Calculated properties

Compound & Symmetry & Case & Functional & Calculated band gap [eV] \\
\hline
ordered Sc0.375In0.375Al0.25N & P2/m & -1% [010] uniaxial strain & PBEsol & 1.9 \\